Calculated properties

| Formula | System | Theory | Remark | E$_{B}$(Zn 2p3/2) (adsorbate-free surface E$_{vac}$ = 0, calibrated to one experimental line) [eV] |
|---|---|---|---|---|
| OH-terminated amorphous InGaZnO$_{4}$ (6.9 OH nm⁻²) | Zn atom (bonded to 3 O of the surface) of the adsorbed product of the step O-H* + O-ZnEt* → (O)2Zn* + C2H6 (earlier: ZnEt2 binds at O-H and loses Et as C2H6), adsorbed at an areal density of 0.86/nm² | HSE06 ΔSCF on r2SCAN+rVV10 geometries | its lab check passed, but had no case like this; one small patch, and a learned potential made the glass; the surface is metastable, as it has a lower form; its calibration, in a metal, may not carry over; the product may have lower forms | 1027.45 |